Simulation summary

When lone Nb in polar HfO2 at Δμ(O) = −3.5 eV is calculated with HSE06 (remark: Fermi level 2 eV below the conduction edge), the energy cost of forming the defect is 0.181 eV. We ran HSE06 on a four-coordinate vacancy in ZrO2 at a relative chemical potential Δμ(O) of −2 eV (remark: Fermi level 2 eV below the conduction edge) and found that its energy cost of forming the defect is 3.97 eV. When a four-coordinate vacancy in Y2O3 at a relative chemical potential Δμ(O) of −4.5 eV is calculated with VASP (PBEsol, Makov-Payne) (remark: Fermi level 2 eV below the conduction edge), the energy cost of forming the defect is 0.886 eV.